Calculated properties

gaseous CoF(CO)2 by ωB97X-D3(BJ) → dipole moment 3.99 D
gaseous RuH(CH2CHCH2)2(CH3O) by ωB97X-D3(BJ) → dipole moment 2.55 D
gaseous Zr(iPr-amd)2Cl2, from the P21/c structure with 8 formula units per primitive unit cell by rev-vdW-DF2 → dipole moment 5.68 D, mean Zr-Cl bond length 2.419 Å, mean Zr-N bond length 2.235 Å
gaseous IrH(Me-amd)I(CO)2, Me-amd: N,N'-dimethylacetamidinate by ωB97X-D3(BJ) → dipole moment 4.57 D
gaseous CuC9H15N2, the monomer of Cu3(C9H15N2)3 (C9H15N2 has SMILES CC(C)c1cc(C(C)C)[n-]n1), from the crystal with space group P21/c, 4 formula units per primitive cell by rev-vdW-DF2 → dipole moment 4.08 D
gaseous CH3C(CH3)NCHCH2 by PBE0-D3(BJ) → dipole moment 2.20 D, HOMO energy -6.79 eV, computed HOMO-LUMO gap 5.90 eV, zero-point energy 339.3 kJ/mol, standard entropy at 298 K 348 J/(mol K)
gaseous Pb(C14H24P)2 (C14H24P has SMILES Cc1c(C(C)(C)C)[p-]c(C(C)(C)C)c1C), from the crystal with space group P21/c, 4 formula units per primitive cell by rev-vdW-DF2 → dipole moment 2.96 D, mean Pb-P bond length 2.875 Å
gaseous MoH(O)(OSi(NH2)3)(acac)2, acac: acetylacetonate by ωB97X-D3(BJ) (remark: a species has a lower, rearranged form) → dipole moment 4.67 D
gaseous Zr(C15H27N2)(C7H7) (C15H27N2 has SMILES CC(C)(C)c1nc(C(C)(C)C)c(C(C)(C)C)[n-]1, C7H7 has SMILES C1=CC=C[CH-]C=C1), from the P21/c structure with 4 formula units per primitive unit cell by rev-vdW-DF2 → dipole moment 2.05 D, mean Zr-N bond length 2.455 Å, mean Zr-C bond length 2.395 Å
gaseous SiHI2OCH(CH3)2 by ωB97X-D3(BJ) → dipole moment 1.70 D
gaseous RhH(CH2CHCH2)(SiCl3)(CO)2 by ωB97X-D3(BJ) (remark: a species has a lower, rearranged form) → dipole moment 5.57 D
gaseous Zn((CH3)3CNH)Cl by ωB97X-D3(BJ) → dipole moment 2.71 D
gaseous Pt(CH3)2(cod)Cl2, cod: 1,5-cyclooctadiene by ωB97X-D3(BJ) (remark: a species has a lower, rearranged form; a species has a lower isomer) → dipole moment 8.25 D
gaseous cyclo[C(CHCHO)CHCHCHCH] by PBE0-D3(BJ) → dipole moment 3.41 D, HOMO energy -6.96 eV, computed HOMO-LUMO gap 3.88 eV, zero-point energy 284.2 kJ/mol, standard entropy at 298 K 343 J/(mol K)
gaseous PtH(CH2CHCH2)2(CH3) by ωB97X-D3(BJ) (remark: a species has a lower, rearranged form) → dipole moment 2.13 D
gaseous Ir(CH3N(CH3)NH)(cod), cod: 1,5-cyclooctadiene by ωB97X-D3(BJ) → dipole moment 2.92 D
gaseous Sc(CH3CH2O)Cp2 by ωB97X-D3(BJ) → dipole moment 0.72 D
gaseous Fe(phen)2(CNS)2, from the crystal with space group Pbcn, 4 formula units per primitive cell by rev-vdW-DF2 → dipole moment 12.27 D, mean Fe-N bond length 2.127 Å
gaseous In(CH3C(O)O)Cl2 by ωB97X-D3(BJ) → dipole moment 3.58 D
gaseous RuH(CH2CHCH2)2(NH2) by ωB97X-D3(BJ) → dipole moment 0.80 D
gaseous Cr(C6H7N)(CO)3 (C6H7N has SMILES Nc1ccccc1), from the P-1 structure with 2 formula units per primitive unit cell by rev-vdW-DF2 → dipole moment 6.10 D, lowest harmonic wavenumber 23 cm-1, mean Cr-C bond length 2.094 Å
gaseous Rh(CH3O)3 by ωB97X-D3(BJ) → dipole moment 3.55 D
gaseous Cr(CO)5(CNMe), name: pentacarbonyl(methyl isocyanide)chromium by ωB97M-V without VV10//ωB97X-D3(BJ) → dipole moment 5.99 D
gaseous Al(CH3CH(CH3)O)(NH2NH)(CH3) by ωB97X-D3(BJ) → dipole moment 2.34 D